Calculated properties

compound & system & method & remark & stable charge across the gap of amorphous In2O3 [e] \\
\hline
oxygen vacancy (V_O) close to the interface between amorphous HfO$_2$ and amorphous In$_2$O$_3$ & 6.5 Å from interface 2 in a-In$_2$O$_3$, coordinated by 4 In & HISS & one site in one model; shallow levels aren't counted; a lower structure may be missing & 2 \\